PET-OMat-S+D3(BJ) (machine-learned potential) predicts that a nanosheet of MoSTe has a formation enthalpy of -0.48 eV atom⁻¹. MACE-MPA-0 (machine-learned potential) predicts that AlGa$_2$InSb$_4$ (space group P3m1) (2/2 SL) has a formation enthalpy of -0.15 eV atom⁻¹. DFT (PBEsol) predicts that Al2B2N2AsP (space group P3m1) (1 + 1 superlattice) has a formation enthalpy of -0.70 eV atom⁻¹. rSCAN predicts that TaTiRu2Rh2Co2 (space group Pmmm) (1 + 1 superlattice) (remark: doubtful: it includes the strain energy of another functional's geometry) has a formation enthalpy of -0.29 eV atom⁻¹. DFT (PBE) predicts that Cs$_2$Na$_2$STe (space group P4mm) (1/1 SL) has a formation enthalpy of -1.03 eV atom⁻¹. DFT (PBEsol) predicts that Ag$_2$CoSn (space group Pm) has a formation enthalpy of 0.16 eV atom⁻¹. DFT (PBEsol) predicts that CN$_3$Ti$_4$ (space group Cmmm) has a formation enthalpy of -1.72 eV atom⁻¹. PBEsol+D3 gives CdHg$_2$S$_2$Te$_2$Zn (space group P3m1) (1/1 SL) (remark: doubtful: it includes the strain energy of another functional's geometry) a formation enthalpy of -0.31 eV atom⁻¹. MACE-MPA-0+D3(BJ) (machine-learned potential) predicts that BaO$_6$SnSrZr (space group Pmm2) (2/2 SL) has a formation enthalpy of -2.96 eV atom⁻¹. DFT-LDA gives Cd$_3$HgSe$_2$Te$_2$ (space group P3m1) a formation enthalpy of -0.36 eV atom⁻¹. SCAN predicts that CHfNZr (space group P4/mmm) (remark: doubtful: it includes the strain energy of another functional's geometry) has a formation enthalpy of -1.60 eV atom⁻¹. rev-vdW-DF2 gives MoSSe$_2$TeV (space group P3m1) (1/1 SL) a formation enthalpy of -0.65 eV atom⁻¹. DFT-LDA gives Al$_2$Co$_2$NbPt$_2$Ti (space group Pmmm) (2/2 SL) (remark: doubtful: it includes the strain energy of another functional's geometry) a formation enthalpy of -0.54 eV atom⁻¹. MACE-MPA-0+D3(BJ) (machine-learned potential) gives O$_4$SiSn (space group P$\bar{4}$2$_1$m) a formation enthalpy of -2.31 eV atom⁻¹. PET-OMat-S (machine-learned potential) predicts that BrCsI$_2$Sn perovskite (space group P4/mmm) has a formation enthalpy of -1.17 eV atom⁻¹. DFT (PBEsol) predicts that ClNTh (space group P4/nmm) has a formation enthalpy of -2.22 eV atom⁻¹. PW91 gives Co$_4$Mn$_2$SbTi (space group P4/mmm) (1/1 SL) (remark: doubtful: it includes the strain energy of another functional's geometry) a formation enthalpy of -0.18 eV atom⁻¹. r2SCAN+rVV10 gives Mo2TeSSe2 (space group R3m) (1 + 1 superlattice) (remark: doubtful: it includes the strain energy of another functional's geometry) a formation enthalpy of -0.66 eV atom⁻¹. optB88-vdW gives a nanosheet of MoTe$_2$ (remark: doubtful: it includes the strain energy of another functional's geometry) a formation enthalpy of -0.16 eV atom⁻¹. DFT (PBE) gives SnGeTeSe (space group Cm) (2 + 2 superlattice) a formation enthalpy of -0.24 eV atom⁻¹. PET-OMat-S (machine-learned potential) gives Ga3AlP2Sb2 (space group Cm) a formation enthalpy of -0.24 eV atom⁻¹. PBE+D3(BJ) gives AlGaSe$_2$Te$_2$Tl$_2$ (space group R3m) (1/1 SL) a formation enthalpy of -0.21 eV atom⁻¹. revPBE+D3(BJ) predicts that SrNaInHg (space group P4/nmm) (1 + 1 superlattice) (remark: doubtful: it includes the strain energy of another functional's geometry) has a formation enthalpy of -0.33 eV atom⁻¹. WC predicts that ScInGa2O6 (space group P-6m2) (2 + 2 superlattice) has a formation enthalpy of -2.26 eV atom⁻¹. r2SCAN meta-GGA predicts that FePRuSi (space group Pm) (1/1 SL) (remark: doubtful: it includes the strain energy of another functional's geometry) has a formation enthalpy of -0.41 eV atom⁻¹. DFT (PBEsol) gives As$_4$CGe$_2$O$_2$Si (space group P1) (2/2 SL) a formation enthalpy of -0.23 eV atom⁻¹. DFT (PBEsol) predicts that AsB$_4$PSb$_2$ (space group R3m) (1/1 SL) has a formation enthalpy of 0.18 eV atom⁻¹. DFT (PBE) gives HfN$_3$NbZr (space group P3m1) a formation enthalpy of -1.46 eV atom⁻¹. rSCAN predicts that Cd$_2$Se$_3$Zn (space group P3m1) (remark: doubtful: it includes the strain energy of another functional's geometry) has a formation enthalpy of -0.75 eV atom⁻¹. r2SCAN meta-GGA gives Li4BaNaSi2 (space group Pmm2) (1 + 1 superlattice) (remark: doubtful: it includes the strain energy of another functional's geometry) a formation enthalpy of -0.20 eV atom⁻¹. DFT (PBEsol) gives Ge$_2$NiPd (space group Pmn2$_1$) (2/2 SL) a formation enthalpy of -0.38 eV atom⁻¹. DFT (PBE) gives CdMgS$_3$TeZn$_2$ (space group Pmm2) (3/3 SL) a formation enthalpy of -0.78 eV atom⁻¹.